We ran DFT-HSE06 on Rh on Mg's site in MgO (Fm-3m) and found that its distance from the Rh atom to its nearest neighbour, O (charge +2) is 1.98 Å, its displacement of the Rh atom from the lattice site (charge +2) is 0.01 Å, its distance from the Rh atom to its nearest neighbour, O (charge +1) is 2.06 Å, its displacement of the Rh atom from the lattice site (charge +1) is 0.01 Å, its distance from the Rh atom to its nearest neighbour, O (charge 0) is 2.12 Å and its displacement of the Rh atom from the lattice site (charge 0) is 0.00 Å.

When rhodium on the zinc site in ZnInGaO$_{4}$ (R3m, #160) is calculated with DFT-r2SCAN, the distance from the Rh atom to its nearest neighbour, O (charge 0) is 2.09 Å and the displacement of the Rh atom from the lattice site (charge 0) is 0.30 Å.